formula  symmetry  system  functional  remark  result  experimental value
RuB2  Pmmn  P substituting for B, 1 in 16  DFT (r2SCAN)  -  density of states within about 0.4 eV of the Fermi level 0.265 states/eV per atom  -
K  -  (001) film, about 8 Å thick  DFT (PBE)  -  work function 2.2 eV  -
Bi3SbS4Br4  Pm, no. 6  -  PBE+D3  -  electron effective mass 0.38 electron masses  -
MoPBr  P63mc, no. 186  -  PBE+D3(BJ)  doubtful  shear modulus (Hill average) 45.54 GPa; Young's modulus (Hill average) 110.4 GPa; elastic constant C11 178.0 GPa; elastic constant C12 43.38 GPa; elastic constant C13 28.95 GPa; elastic constant C33 73.52 GPa  -
beta-Sn  I41/amd, no. 141  (100) slab, t_film = 11.6 Å  PBE+SOC  -  work function 3.9 eV  work function = 4.4 eV ((100) face)
Sr2PdO3  Immm, no. 71  (010) slab, t_film = 4.0 Å  DFT (r2SCAN)  -  surface energy 1.1 J/m²  -
YScInN3  P3m1, no. 156  hafnium atom occupying an yttrium lattice site (Hf_Y), substitution level 1/4  DFT (PBEsol)  -  lattice constant a 3.293 Å; lattice constant c 7.934 Å; mean distance from the doped site to its 6 nearest neighbours 2.250 Å; change in volume per atom -1.916 %  -
Bi2GaSbS6  -  sheet  DFT (r2SCAN)  doubtful: it includes the strain energy of another functional's geometry  energy of mixing from BiSbS3 and BiGaS3 as such sheets 24.48 meV/atom  -
InAl2GaAs3Sb  Cm  (010) surface, 4.2 Å film  PBE0@PBE  -  electron affinity 3.0 eV  -
SnMoS4  P-6m2  Cl substituting for S (next to 3 Sn), 25% Cl  r2SCAN+D3(BJ)  -  lattice constant a 3.363 Å; lattice constant c 12.66 Å; mean distance from the doped site to its 3 nearest neighbours 2.792 Å; change in volume per atom 3.143 %  -
Zn2SiO4  Pbam, no. 55  (010) slab, t_film = 14.1 Å  DFT (PBEsol)  -  ionization energy 5.7 eV  -
InGaPAs  I212121, no. 24  selenium atom occupying an arsenic lattice site (Se_As), substitution level 1/8  PET-OMat-S (machine-learned potential)  -  substitution energy -0.3 eV  -
Ti3CN2  P-3m1, no. 164  neutral vacant titanium site (Va_Ti) (next to 6 N), 24-atom host supercell, chemical potentials taken from the elemental phases  DFT (PBE)  doubtful: it includes the strain energy of another functional's geometry  formation energy 3.8 eV  -
ordered MoS0.5Se1.5  P3m1, no. 156  -  HSE06@PBE  -  calculated widest gap near the Fermi level 1.240 eV; calculated gap between filled and empty levels 1.240 eV  -
CdCl2  R-3m  -  r2SCAN+D3(BJ)  doubtful  hole mass (harmonic mean over directions) 1.310 m_e  -
RuNiSi2  P21, no. 4  (001) slab, t_film = 4.6 Å  DFT (PBEsol)  -  surface energy 2.1 J/m²  -